DFT results

Crystal  Symmetry  System  Method  Result
ordered Si0.5Sn0.5  Cm, no. 8  biaxially strained by +1% in the (100) plane  GGA-PBEsol  lattice constant a 13.98 Å; lattice constant b 4.257 Å; lattice constant c 7.412 Å; density 4.488 g/cm³; mean distance to the nearest neighbour 2.490 Å; shortest distance from Si to its first shell of neighbours 2.358 Å
Ta5SbAs3  Cm  +2% biaxial strain in the (001) plane  GGA-PBEsol  lattice constant a 14.24 Å; lattice constant b 3.473 Å; lattice constant c 9.717 Å; density 12.13 g/cm³; mean distance to the nearest neighbour 2.674 Å; shortest distance from As to its first shell of neighbours 2.620 Å
Ge3SiO8  R-3  -  GGA-PBEsol  lattice constant a 6.538 Å; lattice constant c 8.172 Å; density 6.159 g/cm³; mean distance to the nearest neighbour 1.853 Å; shortest distance from Ge to its first shell of neighbours 1.892 Å; longest distance from Ge to its first shell of neighbours 1.955 Å
ordered AlAs0.8Sb0.2  R3m, no. 160  -0.8% [0001] uniaxial strain  GGA-PBEsol  lattice constant a 4.092 Å; lattice constant c 49.70 Å; density 3.845 g/cm³; mean distance to the nearest neighbour 2.469 Å; shortest distance from As to its first shell of neighbours 2.449 Å; longest distance from As to its first shell of neighbours 2.485 Å
Pb2HfTiO6  P4mm, no. 99  under 15 GPa pressure  GGA-PBE  lattice constant a 3.949 Å; lattice constant c 8.020 Å; density 9.783 g/cm³; mean distance to the nearest neighbour 2.064 Å; shortest distance from Hf to its first shell of neighbours 1.970 Å; longest distance from Hf to its first shell of neighbours 2.001 Å
Cs2SiCl2F4  I4/mmm, no. 139  biaxially strained by -1% in the (110) plane  r²SCAN  lattice constant a 6.936 Å; lattice constant c 8.302 Å; density 3.666 g/cm³; mean distance to the nearest neighbour 2.170 Å; shortest distance from Si to its first shell of neighbours 1.683 Å; longest distance from Si to its first shell of neighbours 1.687 Å
ZrSi3C2Ge2  P3m1, no. 156  -  r²SCAN  lattice constant a 3.222 Å; lattice constant c 13.49 Å; density 4.721 g/cm³; mean distance to the nearest neighbour 2.111 Å
CaSn2ZnO4  P4mm, no. 99  under 2 GPa pressure  r2SCAN+rVV10  lattice constant a 3.904 Å; lattice constant c 7.508 Å; density 5.904 g/cm³; mean distance to the nearest neighbour 2.121 Å